Crystal, Case, Functional, Remark, "Log10 of the reaction probability per collision (100 °C, high-pressure limit)", "Log10 of the reaction probability per collision (200 °C, high-pressure limit)", "Log10 of the reaction probability per collision (300 °C, high-pressure limit)", "Log10 of the reaction probability per collision (400 °C, high-pressure limit)"
the gas-phase abstraction Ir(EtCp)(CO)2 + H → Ir(cyclo[C(CH2CH2)CHCHCHCH])(CO)2 + H2, -, transition-state theory with Eckart tunneling on ωB97M-V//ωB97X-D3(BJ), not checked against measurements, -7.5, -6.5, -5.8, -5.3
gas-phase reaction Mo(MeCp)(CO)(NO) + SiH3NHSiH3 → MoH(N(SiH3)2)(MeCp)(CO)(NO), second reactant: a molecular model of an imide bridge; surface modeled: silicon nitride, transition-state theory with Eckart tunneling on ωB97M-V//ωB97X-D3(BJ), "not checked against measurements; overstated, as the saddle lies below the reactants; the pair may be trapped as a complex", -4.5, -5.0, -5.3, -5.4
homogeneous gas-phase protolytic reaction between WClF5 and HCl producing WCl2F4 and HF, -, transition-state theory with Eckart tunneling on ωB97M-V//ωB97X-D3(BJ), this method missed its lab check on rates, -18.7, -15.6, -13.5, -12.1
gas-phase protolysis of cyclopentadienylindium(I) with N2H4 to In(NH2NH) + CpH, -, transition-state theory with Eckart tunneling on ωB97M-V//ωB97X-D3(BJ), this method missed its lab check on rates, -19.6, -16.4, -14.2, -12.7
gas-phase abstraction Rh(EtCp)(cod) + H → Rh(cyclo[C(CHCH3)CHCHCHCH])(cod) + H2, "cod: 1,5-cyclooctadiene", transition-state theory with Eckart tunneling on ωB97M-V//ωB97X-D3(BJ), not checked against measurements, -4.4, -4.0, -3.7, -3.4
the gas-phase protolysis Cu(P(CH3)3)Cp + HI → Cu(P(CH3)3)I + CpH, -, transition-state theory with Eckart tunneling on ωB97M-V//ωB97X-D3(BJ), this method missed its lab check on rates, -6.3, -6.0, -5.7, -5.5
gas-phase abstraction Rh(MeCp)(chd) + F → Rh(cyclo[CH2CHCHCHCHCH])(MeCp) + HF, "chd: 1,3-cyclohexadiene", transition-state theory with Eckart tunneling on ωB97M-V//ωB97X-D3(BJ), "not checked against measurements; in ωB97M-V at 300 °C it's limited by collisions, so only an upper bound; overstated, as the saddle lies below the reactants", 0.0, 0.0, 0.0, 0.0
homogeneous gas-phase protolytic reaction between IrCl3 and HCOOH producing Ir(HCOO)Cl2 and HCl, -, transition-state theory with Eckart tunneling on ωB97M-V//ωB97X-D3(BJ), "this method missed its lab check on rates; overstated, as the saddle lies below the reactants; strong spin-orbit coupling is left out", -3.4, -3.8, -4.0, -4.2
insertion reaction VCl4 + SiF2 → V(SiClF2)Cl3 in the gas phase, -, transition-state theory with Eckart tunneling on ωB97M-V//ωB97X-D3(BJ), "this method missed its lab check on rates; overstated, as the saddle lies below the reactants; may be far slower at low pressure", -4.0, -4.1, -4.2, -4.2
the gas-phase reaction Hf(MeCp)2(CH3)2 + SiF(OH)(OSiH3)2 → Hf(OSiF(OSiH3)2)(MeCp)(CH3)2 + MeCpH, second reactant: a molecular model of a silanol beside a fluoride; surface modeled: silica; MeCpH: 1-methylcyclopentadiene, transition-state theory with Eckart tunneling on ωB97M-V//ωB97X-D3(BJ), "not checked against measurements; part of the path wasn't followed, so the barrier may be higher", -14.9, -13.6, -12.7, -12.0
the gas-phase protolysis MoOCl3 + N2H4 → MoO(NH2NH)Cl2 + HCl, -, transition-state theory with Eckart tunneling on ωB97M-V//ωB97X-D3(BJ), "this method missed its lab check on rates; overstated, as the saddle lies below the reactants", -2.7, -3.5, -3.9, -4.3